Simulation summary

DFT (PBE) predicts that monoclinic ordered Al₀.₈₇₅In₀.₁₂₅P₀.₇₅As₀.₂₅ (C2, No. 5) has a static dielectric constant ε0 of 11.
DFT (PBEsol) gives orthorhombic ZrGeO₄ (F222, No. 22) a static dielectric constant ε0 of 13.
PBE+D3(BJ) gives monoclinic Li₃Al₂GaS₆ (C2, No. 5) a static dielectric constant ε0 of 8.
DFT (PBEsol) gives tetragonal AgReO₄ (I4₁/a, No. 88) a static dielectric constant ε0 of 9.
DFT (PBEsol) predicts that tetragonal Ca₂ZnN₂ (I4/mmm, No. 139) (remark: doubtful) has a static dielectric constant ε0 of 15.
DFT (PBE) predicts that AlB2P3 (Cmc21) (remark: doubtful) has a static dielectric constant ε0 of 11.
DFT (PBE) predicts that HfTiSi2O8 (I-4m2) has a static dielectric constant ε0 of 19.
r2SCAN meta-GGA gives monoclinic ordered BiOI₀.₂₅Br₀.₇₅ (Pm, No. 6) a static dielectric constant ε0 of 27.
DFT (PBEsol) predicts that rhombohedral MgSiO₃ (R3c, No. 161) has a static dielectric constant ε0 of 13. Experiment gives MgSiO3 (enstatite, Pbca) a static permittivity of 8 (typical rounded value, at MHz to GHz).
DFT (PBEsol) gives zinc-blende MgSe (F-43m) a static dielectric constant ε0 of 7.
DFT (PBEsol) predicts that WZ AlAs has a static dielectric constant ε0 of 12. When AlAs (F-43m) is measured, the static permittivity is 10.06 (300 K).
DFT (PBE) gives rhombohedral GaF₃ a static dielectric constant ε0 of 7.